BiInNi₂O₆ (space group R3)
functional: PET-OMat-S (machine-learned potential)
remark: without LO-TO splitting
highest optical phonon frequency at Γ: 576 cm-1